Relaxed structures from a DFT study of these cases:
- the reaction Al(HCOO)* + F* + HCOOH(g) → Al(HCOO)2* + HF(g) at a top Al atom (originally bonded to 6 F) on α-AlF3(01-12) at its sixfold site
- the reaction Al(HCOO)2* + F* → Al vacancy + AlF(HCOO)2(g) at a top Al atom (originally bonded to 6 F) on α-AlF3(01-12) at its sixfold site
- the reaction Al* + 3 F* → Al vacancy + AlF3(g) at a top Al atom (originally bonded to 6 F) on α-AlF3(01-12) at its sixfold site
- the reaction Al* + 3 F* + 2 HCOOH(g) → Al vacancy + AlF(HCOO)2(g) + 2 HF(g) at a top Al atom (originally bonded to 6 F) on α-AlF3(01-12) at its sixfold site
- the vacancy left by removing a top Al atom (originally bonded to 6 F) and 3 F on α-AlF3(01-12) at its sixfold site
- the etch reaction AlF3(s) + 2 HCOOH(g) → AlF(HCOO)2(g) + 2 HF(g) of bulk AlF3 (R-3c)
- a top Al atom (originally bonded to 6 F) carrying 1 HCOO (the surface has 1 F fewer) on α-AlF3(01-12) at its sixfold site
- a top Al atom (originally bonded to 6 F) carrying 2 HCOO (the surface has 2 F fewer) on α-AlF3(01-12) at its sixfold site

They can include metastable forms and reference structures, such as a clean host or a free molecule. Learned potentials proposed many of the starting structures, and made any amorphous part.

A slab (Al48C2F142H2O4), relaxed in r2SCAN+rVV10 with the first 56 atoms held:
198
Lattice="13.872 0 0 0.5614 13.8607 0 0 0 30" pbc="T T F"
F 6.68 0.451 6
F 13.616 0.451 6.001
F 3.353 3.916 6
F 10.285 3.914 6.001
F 6.958 7.379 6.001
F 13.898 7.383 6
F 3.633 10.847 6
F 10.57 10.849 6
F 1.965 0.369 7.363
F 8.901 0.369 7.363
F 3.991 1.794 7.396
F 10.927 1.794 7.397
F 5.574 3.834 7.363
F 12.509 3.834 7.362
F 0.663 5.26 7.395
F 7.6 5.259 7.396
F 2.246 7.3 7.363
F 9.181 7.299 7.362
F 4.272 8.725 7.396
F 11.207 8.725 7.395
F 5.854 10.765 7.363
F 12.791 10.765 7.363
F 0.944 12.19 7.396
F 7.88 12.19 7.396
Al 0.153 0.141 7.579
Al 7.089 0.141 7.579
Al 3.762 3.606 7.579
Al 10.697 3.606 7.58
Al 0.434 7.072 7.579
Al 7.37 7.071 7.579
Al 4.042 10.536 7.579
Al 10.978 10.537 7.579
Al 3.605 0.18 7.966
Al 10.541 0.18 7.967
Al 0.277 3.646 7.966
Al 7.214 3.645 7.967
Al 3.886 7.111 7.966
Al 10.822 7.111 7.965
Al 0.559 10.576 7.966
Al 7.494 10.576 7.966
F 6.93 1.913 8.076
F 13.866 1.913 8.076
F 2.002 3.298 8.083
F 8.938 3.297 8.086
F 3.603 5.378 8.076
F 10.539 5.378 8.075
F 5.611 6.763 8.085
F 12.546 6.763 8.082
F 7.211 8.843 8.075
F 14.147 8.843 8.077
F 2.283 10.227 8.084
F 9.219 10.228 8.083
F 3.883 12.308 8.076
F 10.819 12.308 8.077
F 5.891 13.693 8.084
F 12.827 13.693 8.084
F 4.144 3.338 9.417
F 0.811 6.802 9.417
F 7.746 6.809 9.425
F 4.423 10.268 9.42
F 11.352 10.265 9.42
F 1.085 13.745 9.447
F 8.04 13.73 9.417
F 11.056 3.357 9.459
F 3.295 0.604 9.615
F 10.239 0.599 9.618
F 6.918 4.079 9.614
F 13.843 4.058 9.615
F 3.57 7.54 9.613
F 10.508 7.522 9.619
F 7.174 11.003 9.613
F 14.103 11.004 9.608
F 5.469 0.603 10.859
F 12.403 0.587 10.929
F 0.684 2.004 10.922
F 7.612 2.018 10.87
F 2.138 4.067 10.857
F 9.073 4.064 10.946
F 4.275 5.489 10.879
F 11.21 5.479 10.933
F 5.732 7.538 10.88
F 12.667 7.532 10.874
F 0.94 8.943 10.857
F 7.876 8.952 10.881
F 2.406 10.989 10.861
F 9.338 10.996 10.873
F 4.565 12.41 10.873
F 11.491 12.402 10.869
Al 7.217 0.281 11.126
Al 3.881 3.744 11.132
Al 0.546 7.205 11.131
Al 7.484 7.211 11.142
Al 4.156 10.676 11.133
Al 11.09 10.668 11.135
Al 0.286 0.269 11.189
Al 10.829 3.735 11.219
Al 3.758 0.281 11.347
Al 10.686 0.267 11.346
Al 0.425 3.745 11.348
Al 7.35 3.751 11.346
Al 4.019 7.216 11.349
Al 0.69 10.668 11.328
Al 7.624 10.68 11.345
Al 10.956 7.208 11.362
F 3.499 2.042 11.615
F 10.43 2.013 11.63
F 5.595 3.419 11.586
F 12.558 3.398 11.61
F 7.09 5.517 11.612
F 14.036 5.512 11.598
F 2.265 6.894 11.609
F 9.198 6.897 11.619
F 3.769 8.98 11.613
F 10.699 8.979 11.611
F 12.806 10.348 11.608
F 5.872 10.358 11.616
F 7.382 12.445 11.61
F 14.323 12.42 11.615
F 2.575 13.798 11.623
F 9.492 13.809 11.616
F 13.867 0.679 12.946
F 6.92 0.753 12.866
F 3.596 4.214 12.871
F 7.174 7.682 12.88
F 14.111 7.68 12.866
F 3.835 11.146 12.871
F 10.761 11.149 12.875
F 0.87 3.524 13.045
F 10.589 4.153 12.961
F 1.088 10.357 13.039
F 4.213 0.002 13.051
F 7.663 3.474 13.062
F 4.405 6.956 13.072
F 11.347 6.985 13.083
F 8.009 10.403 13.067
F 11.617 13.76 13.078
F 11.24 2.044 14.214
F 2.227 0.689 14.306
F 12.917 11.087 14.335
F 1.266 12.504 14.295
F 4.327 2.163 14.398
F 12.708 4.132 14.369
F 0.967 5.64 14.412
F 7.857 5.624 14.431
F 2.388 7.611 14.42
F 9.322 7.591 14.438
F 4.531 9.097 14.416
F 5.991 11.046 14.42
F 8.157 12.543 14.367
Al 7.293 0.412 14.511
F 9.052 0.618 14.516
Al 3.989 3.896 14.524
F 5.726 4.144 14.482
Al 0.646 7.365 14.516
Al 7.583 7.359 14.529
F 11.481 9.1 14.461
Al 4.242 10.831 14.521
Al 11.184 10.829 14.518
Al 0.537 0.414 14.615
Al 10.988 3.805 14.702
Al 10.822 0.417 14.834
Al 0.823 10.806 14.83
Al 3.922 0.418 14.888
F 9.24 3.483 14.95
Al 0.563 3.894 14.881
Al 7.496 3.864 14.895
Al 4.148 7.347 14.912
Al 11.089 7.307 14.925
Al 7.755 10.805 14.896
F 0.253 2.119 15.013
F 5.695 0.058 15.113
F 7.149 2.046 15.12
F 2.376 3.556 15.092
F 10.767 5.537 15.105
F 3.835 5.551 15.121
F 5.951 7.049 15.105
F 12.902 7.031 15.104
F 0.499 9.023 15.106
F 7.45 9.013 15.137
F 2.613 10.503 15.113
F 9.558 10.513 15.095
F 4.121 12.478 15.117
F 11.043 12.484 15.215
O 12.61 0.027 15.303
F 14.286 11.24 16.403
O 0.512 0.037 16.516
F 3.616 0.841 16.466
O 10.579 1.091 16.544
O 11.219 3.258 16.474
F 7.294 4.223 16.511
F 0.311 4.28 16.482
F 10.812 7.741 16.509
F 3.861 7.766 16.497
F 7.491 11.265 16.475
C 13.733 13.691 16.479
C 10.87 2.216 17.066
H 13.127 13.395 17.332
H 10.814 2.261 18.158

A slab (Al48C2F142H2O4), relaxed in r2SCAN+rVV10 with the first 56 atoms held:
198
Lattice="13.872 0 0 0.5614 13.8607 0 0 0 30" pbc="T T F"
F 6.68 0.451 6
F 13.616 0.451 6.001
F 3.353 3.916 6
F 10.285 3.914 6.001
F 6.958 7.379 6.001
F 13.898 7.383 6
F 3.633 10.847 6
F 10.57 10.849 6
F 1.965 0.369 7.363
F 8.901 0.369 7.363
F 3.991 1.794 7.396
F 10.927 1.794 7.397
F 5.574 3.834 7.363
F 12.509 3.834 7.362
F 0.663 5.26 7.395
F 7.6 5.259 7.396
F 2.246 7.3 7.363
F 9.181 7.299 7.362
F 4.272 8.725 7.396
F 11.207 8.725 7.395
F 5.854 10.765 7.363
F 12.791 10.765 7.363
F 0.944 12.19 7.396
F 7.88 12.19 7.396
Al 0.153 0.141 7.579
Al 7.089 0.141 7.579
Al 3.762 3.606 7.579
Al 10.697 3.606 7.58
Al 0.434 7.072 7.579
Al 7.37 7.071 7.579
Al 4.042 10.536 7.579
Al 10.978 10.537 7.579
Al 3.605 0.18 7.966
Al 10.541 0.18 7.967
Al 0.277 3.646 7.966
Al 7.214 3.645 7.967
Al 3.886 7.111 7.966
Al 10.822 7.111 7.965
Al 0.559 10.576 7.966
Al 7.494 10.576 7.966
F 6.93 1.913 8.076
F 13.866 1.913 8.076
F 2.002 3.298 8.083
F 8.938 3.297 8.086
F 3.603 5.378 8.076
F 10.539 5.378 8.075
F 5.611 6.763 8.085
F 12.546 6.763 8.082
F 7.211 8.843 8.075
F 14.147 8.843 8.077
F 2.283 10.227 8.084
F 9.219 10.228 8.083
F 3.883 12.308 8.076
F 10.819 12.308 8.077
F 5.891 13.693 8.084
F 12.827 13.693 8.084
F 4.159 3.341 9.413
F 0.812 6.804 9.426
F 7.744 6.809 9.419
F 4.41 10.273 9.425
F 11.36 10.257 9.408
F 1.086 13.737 9.446
F 11.063 3.364 9.477
F 8.014 13.758 9.451
F 3.298 0.606 9.619
F 10.249 0.614 9.612
F 6.924 4.057 9.622
F 13.798 4.106 9.582
F 3.561 7.537 9.614
F 10.515 7.51 9.62
F 7.161 10.992 9.61
F 14.111 10.996 9.616
F 2.14 4.079 10.782
F 9.332 10.985 10.847
F 11.506 12.4 10.841
F 5.458 0.613 10.907
F 12.413 0.6 10.909
F 0.683 2.011 10.861
F 7.607 2.017 10.945
F 4.272 5.493 10.888
F 5.723 7.543 10.871
F 12.676 7.52 10.887
F 0.931 8.939 10.912
F 7.87 8.946 10.871
F 2.395 10.992 10.877
F 4.547 12.418 10.892
F 9.086 4.07 10.952
F 11.219 5.472 10.964
Al 3.888 3.75 11.122
Al 0.548 7.201 11.141
Al 7.479 7.212 11.136
Al 4.151 10.682 11.141
Al 11.082 10.672 11.112
Al 0.279 0.277 11.188
Al 7.211 0.275 11.211
Al 0.426 3.745 11.238
Al 10.689 0.264 11.336
Al 10.828 3.73 11.258
Al 4.018 7.224 11.348
Al 0.68 10.68 11.347
Al 7.618 10.673 11.344
Al 3.753 0.293 11.359
Al 7.361 3.754 11.363
Al 10.951 7.206 11.36
F 10.447 2.009 11.642
F 3.478 2.064 11.609
F 5.589 3.439 11.614
F 12.589 3.396 11.613
F 7.08 5.524 11.591
F 14.06 5.491 11.608
F 2.264 6.887 11.614
F 9.194 6.898 11.617
F 3.754 8.981 11.616
F 10.702 8.977 11.59
F 5.859 10.348 11.613
F 12.8 10.354 11.608
F 7.37 12.42 11.606
F 14.318 12.437 11.637
F 2.558 13.824 11.628
F 9.509 13.779 11.592
F 10.745 11.147 12.836
F 6.912 0.659 12.947
F 0.975 3.494 12.923
F 3.526 4.224 12.869
F 14.114 7.587 12.913
F 7.145 7.676 12.87
F 3.821 11.145 12.88
F 13.876 0.755 12.967
F 10.625 4.116 13.013
F 11.715 13.776 13.038
F 4.137 0.039 13.075
F 7.742 3.56 13.065
F 4.382 6.959 13.08
F 11.361 6.997 13.069
F 1.068 10.378 13.066
F 7.993 10.37 13.058
F 9.075 0.689 14.145
F 11.212 2.07 14.343
F 12.806 4.225 14.282
F 1.2 12.549 14.325
F 8.155 12.498 14.349
F 2.174 0.73 14.38
F 5.714 4.21 14.357
F 2.351 7.549 14.422
F 9.305 7.647 14.372
F 4.473 9.101 14.438
F 11.494 9.096 14.387
F 5.966 11.037 14.433
F 12.9 11.078 14.351
F 4.262 2.208 14.45
Al 4.005 3.927 14.507
F 7.874 5.663 14.47
Al 7.569 7.383 14.521
Al 4.225 10.849 14.533
Al 11.157 10.811 14.474
Al 0.6 3.857 14.576
Al 0.615 7.396 14.581
Al 0.481 0.44 14.656
Al 7.369 0.397 14.696
Al 10.718 0.411 14.766
Al 11 3.84 14.819
F 0.913 5.607 14.788
Al 3.918 0.427 14.92
Al 7.494 3.889 14.892
Al 4.141 7.353 14.915
Al 11.046 7.354 14.893
Al 0.795 10.844 14.86
Al 7.751 10.817 14.896
F 7.098 2.139 14.983
F 5.659 0.081 15.098
F 0.242 2.229 15.079
F 9.249 3.546 15.099
F 2.303 3.624 15.109
F 3.815 5.548 15.143
F 10.755 5.609 15.053
F 5.928 7.06 15.097
F 12.874 7.072 15.142
F 0.506 9.044 15.148
F 7.42 9.016 15.138
F 2.586 10.54 15.124
F 9.555 10.461 15.082
F 4.09 12.492 15.128
F 10.992 12.459 15.086
O 12.518 0.125 15.33
O 7.971 0.257 16.447
F 11.606 3.53 16.361
F 14.265 11.281 16.43
O 10.177 0.705 16.499
F 3.581 0.848 16.496
F 7.121 4.263 16.477
F 3.809 7.737 16.501
F 10.768 7.825 16.468
F 7.483 11.213 16.49
C 13.615 13.848 16.517
O 0.406 0.146 16.556
C 9.037 0.536 17.032
H 12.99 13.631 17.38
H 8.996 0.64 18.12

A slab (Al48C2F142H2O4), relaxed in r2SCAN+rVV10 with the first 56 atoms held:
198
Lattice="13.872 0 0 0.5614 13.8607 0 0 0 30" pbc="T T F"
F 6.68 0.451 6
F 13.616 0.451 6.001
F 3.353 3.916 6
F 10.285 3.914 6.001
F 6.958 7.379 6.001
F 13.898 7.383 6
F 3.633 10.847 6
F 10.57 10.849 6
F 1.965 0.369 7.363
F 8.901 0.369 7.363
F 3.991 1.794 7.396
F 10.927 1.794 7.397
F 5.574 3.834 7.363
F 12.509 3.834 7.362
F 0.663 5.26 7.395
F 7.6 5.259 7.396
F 2.246 7.3 7.363
F 9.181 7.299 7.362
F 4.272 8.725 7.396
F 11.207 8.725 7.395
F 5.854 10.765 7.363
F 12.791 10.765 7.363
F 0.944 12.19 7.396
F 7.88 12.19 7.396
Al 0.153 0.141 7.579
Al 7.089 0.141 7.579
Al 3.762 3.606 7.579
Al 10.697 3.606 7.58
Al 0.434 7.072 7.579
Al 7.37 7.071 7.579
Al 4.042 10.536 7.579
Al 10.978 10.537 7.579
Al 3.605 0.18 7.966
Al 10.541 0.18 7.967
Al 0.277 3.646 7.966
Al 7.214 3.645 7.967
Al 3.886 7.111 7.966
Al 10.822 7.111 7.965
Al 0.559 10.576 7.966
Al 7.494 10.576 7.966
F 6.93 1.913 8.076
F 13.866 1.913 8.076
F 2.002 3.298 8.083
F 8.938 3.297 8.086
F 3.603 5.378 8.076
F 10.539 5.378 8.075
F 5.611 6.763 8.085
F 12.546 6.763 8.082
F 7.211 8.843 8.075
F 14.147 8.843 8.077
F 2.283 10.227 8.084
F 9.219 10.228 8.083
F 3.883 12.308 8.076
F 10.819 12.308 8.077
F 5.891 13.693 8.084
F 12.827 13.693 8.084
F 4.142 3.339 9.419
F 0.815 6.802 9.421
F 7.745 6.807 9.421
F 4.424 10.272 9.418
F 11.34 10.277 9.448
F 1.095 13.729 9.419
F 8.03 13.733 9.42
F 11.057 3.344 9.453
F 3.292 0.608 9.614
F 10.226 0.586 9.618
F 6.915 4.077 9.614
F 13.844 4.073 9.613
F 3.57 7.54 9.614
F 10.512 7.526 9.617
F 7.194 11.009 9.614
F 14.118 11.005 9.612
F 5.46 0.609 10.88
F 12.39 0.577 10.889
F 0.682 2.01 10.861
F 7.605 2.017 10.872
F 2.137 4.069 10.868
F 9.072 4.058 10.941
F 4.277 5.489 10.879
F 11.213 5.466 10.894
F 5.734 7.538 10.877
F 12.676 7.521 10.873
F 0.959 8.944 10.87
F 7.88 8.951 10.875
F 2.415 11.003 10.861
F 9.351 10.994 10.94
F 4.558 12.419 10.877
F 11.491 12.394 10.906
Al 0.277 0.276 11.129
Al 7.211 0.281 11.132
Al 3.882 3.748 11.133
Al 0.552 7.205 11.138
Al 7.488 7.21 11.138
Al 4.16 10.678 11.132
Al 10.829 3.732 11.209
Al 11.105 10.657 11.194
Al 3.747 0.287 11.347
Al 10.675 0.259 11.347
Al 0.425 3.742 11.347
Al 7.35 3.75 11.347
Al 4.022 7.218 11.348
Al 0.704 10.672 11.339
Al 7.626 10.679 11.345
Al 10.962 7.191 11.352
F 3.491 2.048 11.615
F 10.432 2.011 11.624
F 5.593 3.419 11.591
F 12.56 3.391 11.606
F 7.09 5.515 11.61
F 14.045 5.505 11.617
F 2.271 6.889 11.613
F 9.2 6.885 11.607
F 3.768 8.983 11.611
F 10.714 8.955 11.628
F 12.835 10.333 11.609
F 5.87 10.356 11.597
F 7.372 12.447 11.61
F 14.33 12.438 11.615
F 2.556 13.818 11.617
F 9.483 13.809 11.616
F 6.932 0.755 12.876
F 13.834 0.766 12.858
F 3.595 4.214 12.874
F 10.592 4.169 12.948
F 7.174 7.677 12.874
F 14.12 7.683 12.874
F 3.863 11.15 12.874
F 1.141 10.397 13.048
F 10.854 11.106 12.955
F 4.157 0.015 13.064
F 0.859 3.466 13.055
F 7.67 3.471 13.065
F 11.359 6.888 13.054
F 4.406 6.953 13.07
F 7.955 10.395 13.063
F 11.584 13.774 13.087
F 11.247 2.088 14.179
F 11.545 8.976 14.323
F 12.985 11.056 14.298
F 2.152 0.676 14.383
F 4.297 2.154 14.407
F 12.73 4.124 14.36
F 0.985 5.628 14.4
F 7.862 5.615 14.431
F 2.397 7.606 14.43
F 9.329 7.574 14.392
F 4.542 9.093 14.407
F 8.169 12.549 14.363
F 1.257 12.571 14.354
Al 0.422 0.445 14.485
Al 7.306 0.413 14.522
Al 3.99 3.895 14.526
F 5.726 4.126 14.486
Al 0.655 7.362 14.524
Al 7.594 7.354 14.521
Al 4.255 10.826 14.525
F 6 11.048 14.486
F 9.072 0.64 14.588
Al 11.267 10.669 14.63
Al 10.994 3.825 14.689
Al 10.877 0.48 14.835
Al 3.9 0.413 14.898
Al 0.572 3.891 14.891
Al 7.503 3.86 14.901
Al 4.16 7.344 14.909
Al 11.103 7.282 14.887
Al 0.837 10.818 14.859
Al 7.781 10.79 14.888
F 9.253 3.482 14.962
F 9.545 10.449 14.971
F 5.688 0.066 15.101
F 12.668 0.125 15.09
F 7.148 2.048 15.128
F 0.273 2.072 15.128
F 2.374 3.551 15.093
F 3.839 5.547 15.123
F 10.766 5.534 15.108
F 5.958 7.034 15.092
F 12.921 6.993 15.11
F 0.514 9.022 15.125
F 7.45 8.997 15.147
F 2.629 10.507 15.107
F 4.117 12.479 15.117
O 11.154 12.566 15.406
F 0.522 11.327 16.421
F 3.599 0.824 16.483
O 11.299 3.32 16.455
F 7.294 4.225 16.514
F 0.324 4.286 16.488
F 3.885 7.766 16.495
F 10.805 7.761 16.454
O 11.578 10.779 16.528
F 7.603 11.268 16.478
C 11.468 12.005 16.548
O 10.78 1.131 16.557
C 11.081 2.258 17.067
H 11.606 12.62 17.436
H 11.153 2.287 18.159
